MACE-MPA-0+D3(BJ) (machine-learned potential) gives rhombohedral ZnBa₂B₂O₆ (R3̄m, no. 166) an E_form of -2.68 eV per atom. MACE-MPA-0 (machine-learned potential) predicts that rhombohedral Al₂Ga₄InSb₇ (R3m, no. 160) has an E_form of -0.15 eV per atom.